DFT results

At the LDA level, a B substitutional on C (next to 4 Ta and 2 Zr) in cubic ZrTa$_{3}$C$_{4}$ [Pm-3m] (site fraction 1/16) (remark: doubtful) shows an electronic DOS in a window of about ±0.4 eV centered on the Fermi energy of 0.298 states/eV per atom.